Task: estimate the transition-state theory on ωB97M-V//r²SCAN+rVV10 result for the reaction [C2H3O2]* + Ti(NMe2)4 → NMe2* + [C2H3O2]Ti(NMe2)3 (Ti(NMe2)4 = tetrakis(dimethylamido)titanium) at a full inhibitor layer of acetic acid (bound by AcOH + OH* → C2H3O2* + H2O; 3.4 per nm²), less one molecule per cell, on amorphous SiO2 surface bearing 4.1 OH groups per nm² (1.45 nm² periodic slab, gas held at 10 Pa) (remark: not checked against measurements; an unconfirmed saddle; one patch of a glass that a learned potential made; the separated products may be too high; the slab has a lower form; with estimated vibrations).
Answer: log10 of net reaction events per site per second at 150 °C, disregarding competing reactions -5.2, log10 of net reaction events per site per second at 250 °C, disregarding competing reactions -5.5 and log10 of net reaction events per site per second at 350 °C, disregarding competing reactions -5.6